Calculated properties

* Cs2PbHgCl6 in Fm-3m, uniaxial strain ∥ [111]: -3.6%: LDA (remark: doubtful) conduction-band effective mass 0.27 m_0
* Sr12Ag2InGa in Cmmm: r²SCAN calculated energy gap 0.0 eV
* Ag3Rh3Ir6Al4 in Cm, under an applied pressure of 8 GPa: HSE06 calculated energy gap 0.0 eV
* Pt2PdNi4 in C2/m, spins ferromagnetic: GGA-PBEsol electronic density of states near the Fermi level (within about 0.4 eV) 1.497 states/eV per atom, DOS spin polarization near EF -48.87 %, maximum site-projected spin moment 0.731 Bohr magnetons
* Zn2MnPN4 in Amm2: HSE06 conduction-band effective mass 0.45 m_0
* SnAu in Pm-3m: GGA-PBEsol density ρ 12.41 g/cc, mean nearest-neighbour distance 3.016 Å, length of lattice vector a 3.483 Å, smallest separation between any gold atom and another atom 3.016 Å; vs experiment: SnAu (δ, NiAs type, P63/mmc): density = 11.74 g/cm³
* Y3FeIn5 in P-62m: LDA (remark: not the ground state) net magnetic moment μ 0.1 μ_B/atom
* Y2MgAl in P4/mmm: GGA-PBEsol lowest Γ-point phonon frequency excluding acoustic modes (imaginary reported as negative) 112.8 cm-1
* CS2 in Pbcn: HSE06+D3 density ρ 1.390 g/cc, mean nearest-neighbour distance 1.542 Å, length of lattice vector a 6.092 Å, cell length b 8.016 Å, cell length c 7.451 Å, mean first-shell distance ⟨R⟩ for the S site 1.542 Å; vs experiment: CS2 (Cmce): density = 1.554 g/cm³
* Ag3VF7 in Cm: GGA-PBEsol maximum site-projected spin moment 0.828 Bohr magnetons
* Mn3FePd2 in P4/mmm: MACE-MPA-0 (machine-learned potential) lowest Γ-point phonon frequency excluding acoustic modes (imaginary reported as negative) 90.93 cm-1
* SiSbTe3 in Cm, Cm site ordering, fraction of unlike pairs = 63%: PET-OMat-S (machine-learned potential) (remark: doubtful: it includes the strain energy of another functional's geometry) E_form 0.0 eV atom⁻¹
* Mg2Pt4B in Cmmm: HSE06 calculated energy gap 0.0 eV
* LiMg2La in Fm-3m: GGA-PBEsol (remark: without LO-TO splitting) highest-frequency Γ mode without LO–TO splitting 255 cm-1
* Fe2Ni5Pd5 in Pmmm, Pmmm order with 33% unlike pairs: BEEF-vdW (remark: doubtful: it includes the strain energy of another functional's geometry) total energy with respect to the Pmmm configuration with 67% unlike-atom pairs 0.494 meV/atom
* Sc5Pt4Sn in P4/mmm: LDA (VWN) electronic density of states near the Fermi level (within about 0.2 eV) 0.666 states/eV per atom
* Ni3Ga in I4/mmm: HSE06 V/N 11 A^3/atom
* Sr4CaHg in P4/mmm: r2SCAN-L E_form -0.2 eV atom⁻¹
* Mn2As2O7 in C2/m, spins ferromagnetic: optPBE-vdW (remark: doubtful: it includes the strain energy of another functional's geometry) E_form -1.4 eV atom⁻¹
* ilmenite-type ZnSnO3 in R-3, under +2.25% shear between [11-20] and [0001]: PET-OMat-S (machine-learned potential) ΔE vs. the undeformed cell 0.348 meV/atom, stress in shear 0.399 GPa
* NaCl-type CdSe: HSE06 (remark: doubtful) calculated energy gap 0.4 eV; vs experiment: CdSe (hexagonal, P63mc): band gap = 1.74 eV
* Na2MnSnSe4 in I-4: B1WC calculated energy gap 2.0 eV
* Ti12CO3N2 in Cmm2, at 10 GPa: r2SCAN+rVV10 calculated energy gap 0.0 eV
* SnGaCl5 in Immm: HSE06 calculated Eg^dir 3.165 eV